Computed values

## diamond (C), (211) surface
DFT-r2SCAN results
E_surf: 5.0 J/m^2
measured: C (diamond, Fd-3m): surface energy 5 J/m² (freshly cleaved, rounded value)

## KLa2CuMo4O16 [P1], (11-1) surface
DFT-r2SCAN results
E_surf: 0.6 J/m^2

## Ga6 Se1 Te5 (113) surface [Cmc21, No. 36]
r2SCAN+rVV10 results
E_surf: 0.6 J/m^2

## Al1 Re5 V3 W1 (105) surface [I4/mmm, No. 139]
DFT (LDA) results
E_surf: 3.7 J/m^2

## Y2CdS4 thiospinel (310) surface
DFT-r2SCAN results
E_surf: 0.7 J/m^2

## Ga2Ge2O7 [C2/c], (001) surface
DFT-r2SCAN results
E_surf: 1.1 J/m^2

## Ge1 O5 Sc2 (100) surface [C2/c, No. 15]
DFT-r2SCAN results
E_surf: 1.1 J/m^2

## Hf2 O10 P2 (100) surface [Cmce, No. 64]
DFT-r2SCAN results
E_surf: 0.7 J/m^2

## B1 Cr2 (131) surface [Fddd, No. 70]
DFT-r2SCAN results
E_surf: 3.2 J/m^2

## Ru7 Sc1 Ti6 (01-12) surface [R-3, No. 148]
DFT-r2SCAN results
E_surf: 2.9 J/m^2

## I2 Ta1 Te2 (010) surface [C2/m, No. 12]
r2SCAN+rVV10 results
E_surf: 0.2 J/m^2

## N24 Ta7 Ti9 (0001) surface [R-3, No. 148]
DFT-r2SCAN results
E_surf: 1.3 J/m^2

## chalcopyrite ZnSiN2 (101) surface
r2SCAN+rVV10 results
remark: may be polar
E_surf: 3.1 J/m^2

## Ge1 Ni1 (100) surface [P213, No. 198], NSP calculation
DFT-r2SCAN results
E_surf: 0.5 J/m^2

## ordered Mg0.5Zn0.5AlAsTe (001) surface [P-421m, No. 113]
DFT-r2SCAN results
E_surf: 0.4 J/m^2

## T2-MgAl2C2 (0001) surface
r2SCAN+rVV10 results
E_surf: 1.5 J/m^2

## As1 B2 P1 (110) surface [Cmmm, No. 65]
DFT-r2SCAN results
E_surf: 1.0 J/m^2

## Al4 Be1 Ni1 O8 (11-20) surface [P63mc, No. 186]
r2SCAN+U results
E_surf: 1.9 J/m^2

## SrMnSiO5 [C2/c], (100) surface
DFT-r2SCAN results
E_surf: 0.7 J/m^2

## Gd3 H1 K3 N1 O5 (010) surface [Cmc21, No. 36]
DFT-r2SCAN results
E_surf: 0.7 J/m^2

## Sc3Ni7B2 [R-3m], (01-18) surface, no spin
DFT-r2SCAN results
E_surf: 2.2 J/m^2

## Al1 O3 Ti6 (10-17) surface [P63/mmc, No. 194]
DFT-r2SCAN results
E_surf: 2.1 J/m^2

## Ag3 Al2 Hg1 (10-11) surface [P-6m2, No. 187]
DFT-r2SCAN results
E_surf: 0.7 J/m^2

## Hf2Ta4Rh5Ir2Sb7 [P1], (100) surface
DFT-r2SCAN results
remark: may be polar
E_surf: 1.8 J/m^2